Simulation summary

Crystal, Symmetry, Theory, Remark, Result
Pd4Pt2Sn, C2/m, r²SCAN, -, ω_p 3.86 eV; Fermi velocity v_F (rms) 3.84 ×10⁵ m/s; ρ_0λ product 14.5 ×10⁻¹⁶ Ω m²; minimum plasma energy ħω_p 3.45 eV; largest principal plasma frequency 4.10 eV; resistivity–mean free path product along the best axis 12.4 ×10⁻¹⁶ Ω m²
Ca2AgAu3, Cm, r²SCAN, -, reflectance at 450 nm 57 %; reflectance at 550 nm 60 %; reflectance at 633 nm 52 %; reflectance at 650 nm 50 %
NpOSe, P4/nmm, r²SCAN, -, rigidity modulus 66.0 GPa; Young's modulus 166 GPa; Poisson's ratio 0.26; density ρ 10.4 g cm⁻³; bulk modulus 113 GPa; universal anisotropy factor A_U 0.35
La2PdAu, P21/m, r²SCAN, -, ω_p 4.09 eV; Fermi velocity v_F (rms) 4.30 ×10⁵ m/s; ρ_0λ product 13.8 ×10⁻¹⁶ Ω m²; minimum plasma energy ħω_p 3.69 eV; largest principal plasma frequency 4.44 eV; resistivity–mean free path product along the best axis 11.9 ×10⁻¹⁶ Ω m²
EuCl3, P21/m, r²SCAN+rVV10, -, mean atoms-in-molecules (AIM) basin volume for Eu 16.5 Å^3; mean atoms-in-molecules (AIM) basin volume for Cl 26.4 Å^3
HfNbB4, Immm, r²SCAN, -, imaginary dielectric function ε_2 (interband only) at 0.5 eV 53; imaginary dielectric function ε_2 (interband only) at 0.75 eV 35; imaginary dielectric function ε_2 (interband only) at 1 eV 31; imaginary dielectric function ε_2 (interband only) at 1.25 eV 23; imaginary dielectric function ε_2 (interband only) at 1.5 eV 20; imaginary dielectric function ε_2 (interband only) at 2 eV 14
C9H11N3O2S, Cc, r²SCAN+rVV10, -, C 2p orbital occupancy per atom 2.6; mean energy of the filled carbon 2p states measured from the valence band edge -5.59 eV; H 1s orbital occupancy per atom 0.6; mean energy of the filled hydrogen 1s states measured from the valence band edge -6.69 eV; O 2p orbital occupancy per atom 4.6; mean energy of the filled oxygen 2p states measured from the valence band edge -5.55 eV
Y2MgIn9, P4/mmm, r²SCAN, -, Y 4d orbital occupancy per atom 2.3; occupied Y 4d band centre relative to E_F -2.26 eV; In 5s orbital occupancy per atom 1.2; occupied In 5s band centre relative to E_F -5.37 eV; In 5p orbital occupancy per atom 2.0; occupied In 5p band centre relative to E_F -3.28 eV
La2NbIr4Ge3, P-4m2, r²SCAN, -, magnitude of the Nb quadrupole coupling constant 25.5 MHz; maximum niobium nuclear quadrupole resonance (NQR) frequency 4.24 MHz
MnBO3, P2_1/m, r²SCAN+U shifted to the HSE06 gap, -, RI at 589 nm (vibration direction 34° from a) 1.92; refractive index along the b axis at 589 nm 2.19; principal refractive index at 589 nm (axis inclined 17° to c) 2.24
FeCoPd4, P4/mmm, r²SCAN, -, (ρλ)_max (worst transport axis) 15.4 ×10⁻¹⁶ Ω m²; spin polarisation of the current 36 %
Cs2KHgCl5, Cmc2_1, r²SCAN+rVV10, -, Cl 3p orbital occupancy per atom 5.7; mean energy of the filled chlorine 3p states measured from the valence band edge -0.98 eV
LiSr2Be(B2O5)(BO3), P21/c, r²SCAN, -, r2SCAN E_g w/o SOC 5.43 eV
CsTcF6, R-3m, r²SCAN, -, calculated E_gap 0.3 eV
TeSeO4, Pmmn, r²SCAN+rVV10, -, shortest Se–O bond length 1.70 Å; shortest Te–O bond length 1.87 Å
Zr2Mn3Ni, R-3m, r²SCAN, -, Re(ε) at 633 nm 0.54; imaginary part of the relative permittivity at 633 nm 22
Pb2Ti3O8, C2/m, r²SCAN+rVV10 shifted to the HSE06 gap, -, absorption threshold for vertical transitions at α = 1 μm⁻¹ 3.58 eV; calculated onset–gap separation (E_onset − E_gap) 0.77 eV; absorption threshold for vertical transitions at α = 10 μm⁻¹ 3.90 eV; direct absorption coefficient at 589 nm 0.00 per μm; theoretical maximum power conversion efficiency of a 0.5 μm thick solar cell from direct absorption 1.4 %
Mg2Au3Al2, C2/m, r²SCAN, -, mean atomic volume 18 Å^3/atom
C20H36BrCuN4, I-4m2, r²SCAN+rVV10, -, C 2p orbital occupancy per atom 2.9; mean energy of the filled carbon 2p states measured from the valence band edge -5.09 eV; Br 4p orbital occupancy per atom 5.8; mean energy of the filled bromine 4p states measured from the valence band edge -0.09 eV
V2RhIr, Cmmm, r²SCAN, -, (ρλ)_max (worst transport axis) 17.0 ×10⁻¹⁶ Ω m²
Rb3Pr3ZrS8, R-3m, r²SCAN+rVV10, 4f levels left out, E above hull 30 meV atom⁻¹; density ρ 3.76 g cm⁻³
LaAg2GaAl, P4/nmm, r²SCAN, -, mean atomic volume 21 Å^3/atom
Sr5Ga2N4, Cmce, r²SCAN, -, ⟨q_Bader⟩(Sr) 1.38 e; ⟨q_Bader⟩(Ga) 0.39 e; ⟨q_Bader⟩(N) -1.84 e
SrLa2Ru, P-3m1, r²SCAN, -, compression modulus 23 GPa